DFT results

- [CrF2(OH)2(H2O)2]⁻(aq), octahedral, quartet: ωB97M-V/SMD//B3LYP-D4 with no outer waters Cr-F bond order (Wiberg) 0.41, WBO(Cr–OH) 0.56, WBI(Cr–OH₂) 0.21